1. Ir4Cu3Ge2 in P-3m1, at the lattice parameters of Cu3Co4Ge2: r2SCAN density of states within about 0.2 eV of the Fermi level 0.445 states/eV per atom